First-principles data

At the r2SCAN level, Ni5PtTi2 (Pbam, #55) shows a Drude plasma energy ħΩ_p of 2.33 eV, a square root of the mean-square Fermi velocity of 3.71 ×10⁵ m/s, a figure of merit ρ0λ of 43.0 ×10⁻¹⁶ Ω m², a smallest principal plasma frequency of 2.18 eV, a maximum plasma frequency of 2.44 eV and a ρλ along the most favorable axis of 39.6 ×10⁻¹⁶ Ω m².

At the r2SCAN+rVV10 level, Br3ClFr4 (Pm-3m, #221) shows an electric field gradient Vzz at Br of 0.018 ×10²¹ V/m², an asymmetry parameter of the electric field gradient at Br of 0.00, a Br quadrupolar coupling constant CQ (absolute value) of 0.132 MHz, a highest Br NQR frequency of 0.066 MHz and an electric field gradient Vzz at Cl of 0.00 ×10²¹ V/m².

According to r2SCAN, SrAg3Zn (P63/mmc) has a CIELAB lightness of 89, a color coordinate a* of 1, a b* value of 5 and a chroma (C*ab) of 5.

At the r2SCAN level, AgAl2Au2 (P-1, #2) shows a DOS at the Fermi level (SOC included) of 0.22 per eV per atom.

According to r2SCAN shifted to the HSE06 gap, AmBa2CuO6 (I4/mmm, #139) has an ordinary refractive index at 589 nm of 2.78 and a c-axis refractive index at 589 nm of 2.70.

According to r2SCAN, LaNRh (P42/mmc, #131) has a Drude plasma energy ħΩ_p of 3.98 eV, a square root of the mean-square Fermi velocity of 6.09 ×10⁵ m/s, a figure of merit ρ0λ of 19.5 ×10⁻¹⁶ Ω m², a smallest principal plasma frequency of 0.65 eV, a maximum plasma frequency of 4.85 eV and a ρλ along the most favorable axis of 13.2 ×10⁻¹⁶ Ω m².

At the r2SCAN level, Mn2Pt8Zn (C2/m, #12) shows a ρλ along the worst axis of 21.8 ×10⁻¹⁶ Ω m².

According to r2SCAN, Cu4InSn3Sr2 (P-4m2, #115) has a ρλ along the worst axis of 17.9 ×10⁻¹⁶ Ω m².

At the r2SCAN+rVV10 level, Ag7SeTe3 (Cm, #8) shows a silver 4d occupation number per atom of 9.9, an EF-referenced center of mass of the occupied Ag 4d partial DOS of -4.12 eV, a tellurium 5s occupation number per atom of 1.9, an EF-referenced center of mass of the occupied Te 5s partial DOS of -11.39 eV, a tellurium 5p occupation number per atom of 4.7 and an EF-referenced center of mass of the occupied Te 5p partial DOS of -2.82 eV.

According to HSE06, HgFeF6 (P-1) has a calculated minimum direct energy gap of 2.36 eV and a calculated electronic band gap Eg with SOC included of 2.17 eV.

According to r2SCAN, InHfNbO6 (P-31c) has a compression modulus of 177 GPa.

At the HSE06 level, Br12Mg5Sr (C2/m, #12) shows a calculated electronic band gap of 5.39 eV.